La/Ge co-doped ZrO2 (6.25/3.12 cat.%, antipolar o-phase, Pbca) with 1.56% of its O sites vacant for charge balance, stress-free, one quasi-random Zr29La2GeO63 cell
functional: r²SCAN+rVV10
cell volume normalized per cation site: 34.09 Å³

wurtzite Al0.75Sc0.25N with 8.33% Y on the cation sublattice, (0001) film at -1% biaxial strain, one quasi-random Al32Sc12Y4N48 cell, uniform polarization reversal through the layered hexagonal structure
functional: r²SCAN+rVV10
volume per cation at the transition state: 21.16 Å³
(c/a)_TS: 1.422
computed VBM–CBM gap (at the transition state): 1.87 eV

Be-Ti co-doped wurtzite AlN with 8.33% Be and 8.33% Ti on the cation sites, stress-free, one quasi-random Al40Be4Ti4N48 cell
functional: r²SCAN+rVV10
cell volume normalized per cation site: 20.61 Å³
c/a: 1.586
mean wurtzite internal parameter u: 0.3839

aluminum-doped Hf0.5Zr0.5O2 in the polar Pca2_1 phase, Al on 6.25% of cation sites with compensating V_O on 1.56% of O sites, stress-free, one quasi-random Hf15Zr15Al2O63 cell
functional: r²SCAN+rVV10
cell volume normalized per cation site: 33.21 Å³
mean polar displacement of the anions from their fluorite sites: 0.235 Å

tetragonal (P42/nmc) ZrO2 with In on 6.25% of the cation sites and Ta on 6.25% of the cation sites, stress-free, one quasi-random Zr28In2Ta2O64 cell
functional: r²SCAN+rVV10
cell volume normalized per cation site: 33.68 Å³

Pbcn-phase Hf0.5Zr0.5O2 with Ce substituting 6.25% of the cations, stress-free, one quasi-random Hf15Zr15Ce2O64 cell
functional: r²SCAN+rVV10
cell volume normalized per cation site: 36.89 Å³

polar orthorhombic (Pca21) Hf0.5Zr0.5O2 with Ti on 6.25% of the cation sites, (001) film at 0% biaxial strain, one quasi-random Hf15Zr15Ti2O64 cell, uniform polarization reversal with oxygen crossing the cation planes, through Pbcm
functional: r²SCAN+rVV10
volume per cation at the transition state: 32.47 Å³
computed VBM–CBM gap (at the transition state): 3.53 eV

P21/c Hf0.5Zr0.5O2, clamped to the polar phase's (101) plane at -1% biaxial strain, in its own lowest orientation, one quasi-random Hf16Zr16O64 cell
functional: r²SCAN+rVV10
remark: the monoclinic phase is strongly distorted
cell volume normalized per cation site: 35.29 Å³
half the trace of the in-plane stress tensor (tensile positive): 1.2 GPa